WC-type NbN [P-6m2], (11-20) surface, 8.8 Å film; PBE+SOC (remark: doubtful: it includes the strain energy of another functional's geometry); surface energy per unit area 3.03 J/m2
Ga6P5As [C2], (100) surface, 17.6 Å film; GGA-PBE; surface energy per unit area 0.74 J/m2
(11-20)-oriented WTaN2 surface [P3m1], 9.0 Å thick film; GGA-PBEsol (remark: doubtful: it includes the strain energy of another functional's geometry); surface energy per unit area 1.37 J/m2
NaSi2N3 [Cmc21], (110) surface, 14.3 Å film; PET-MAD-S 1.6 (machine-learned potential); surface energy per unit area 1.54 J/m2
(1 0 0)-oriented MoTi surface [Cmmm], 7.9 Å thick film; LDA (remark: doubtful: it includes the strain energy of another functional's geometry); surface energy per unit area 2.79 J/m2
(10-10)-oriented Ni2Ge surface [P63/mmc], 3.4 Å thick film; LDA (remark: doubtful: it includes the strain energy of another functional's geometry); surface energy per unit area 2.08 J/m2
(1 0 0)-oriented B27 TiSi surface, 9.8 Å thick film; LDA (remark: doubtful: it includes the strain energy of another functional's geometry); surface energy per unit area 2.63 J/m2
(11-20)-oriented Ni2Fe2AsP surface [R-3m], 5.6 Å thick film; PW91 (remark: doubtful: it includes the strain energy of another functional's geometry); surface energy per unit area 1.35 J/m2
(1 0 0)-oriented PdRuGdSi2 surface [I-4m2], 6.1 Å thick film; SevenNet-l3i5 (machine-learned potential); surface energy per unit area 1.45 J/m2
(1 1 0)-oriented zinc-blende TiC surface [F-43m], 6.7 Å thick film; GGA-PBEsol; surface energy per unit area 2.07 J/m2 [observed: TiC (Fm-3m): mean surface energy 1.19 J/m² (face)]
(0 1 0)-oriented InScYN3 surface [Imm2], 9.5 Å thick film; PET-OMat-S (machine-learned potential); surface energy per unit area 0.84 J/m2
(0 1 0)-oriented AlGaInP3 surface [Cm], 6.0 Å thick film; PET-OMat-S (machine-learned potential); surface energy per unit area 0.76 J/m2